DFT results

Zn₄Ga₃ in No. 71 was studied in DFT-r2SCAN, where its volume equals 15.6 Å³ per atom.
NiThF₆ in No. 225 was studied in r2SCAN+U shifted to the HSE06 gap, where its refractive index at long wavelengths equals 1.43, its electronic permittivity equals 2.05, its refractive index at 589 nm equals 1.44, its Abbe number equals 72, its onset of direct absorption at 1 per μm equals 6.99 eV and its calculated onset above band gap equals 0.33 eV.
BiSnO2F in P21/m was studied in DFT-r2SCAN, where its energy above hull equals 152 meV/atom, its cohesive energy equals 4.09 eV/atom, its density equals 7.38 g/cm³ and its formation energy with spin-orbit coupling equals -1.563 eV/atom.
Within DFT-r2SCAN, Na₂Ba₃(CN₂)₄ in No. 14 is found to have a calculated least direct gap of 3.77 eV.